DFT results

When WTi5C3N3 [P4mm] is calculated with PET-MAD-S 1.6 (machine-learned potential), the E_f is -1.30 eV atom⁻¹.